Q: What does DFT (PBE) give for an atomically thin sheet of Br5IMgSn (remark: doubtful)?
A: The valence band maximum below the vacuum level is 6.83 eV.

Task: estimate the PBE+D3(BJ) result for CdI4Pb (P2/m, monoclinic) (remark: doubtful).
Answer: mh* (harmonic average over directions) 1.084 m₀

Task: estimate the PET-MAD-S 1.6 (machine-learned potential) result for Be4S3SeTe6Zn6 (Pm, monoclinic).
Answer: formation enthalpy -0.67 eV per atom

Q: What does DFT (PBEsol) give for CaF2-type cobalt disilicide (111) (12.3 Å film)?
A: The specific surface energy is 1.72 J/m2.

Q: What does SevenNet-0 (machine-learned potential) give for Cd2Cu3MgP4 (P-42m, tetragonal)?
A: The volume per atom is 18.6 Å³/atom.

Q: What does r2SCAN meta-GGA give for lithium substituting for silver (LiAg) in AgMg2Pd (P4/mmm, tetragonal) (1 in 8)?
A: The substitution energy is 0.12 eV.

Task: estimate the SCAN result for tellurium substituting for antimony (TeSb) (next to 2 Al and 2 Ga) in AlGa3Sb4 (Pmm2, orthorhombic) (1 in 16).
Answer: calculated max. energy gap near EF 0.221 eV and calculated energy gap between occupied and unoccupied states 0.000 eV

Task: estimate the DFT (PBE) result for AlGaNP (R3m, rhombohedral).
Answer: near-Fermi-level density of states (DOS, window half-width ≈ 0.4 eV) 0.150 states/eV per atom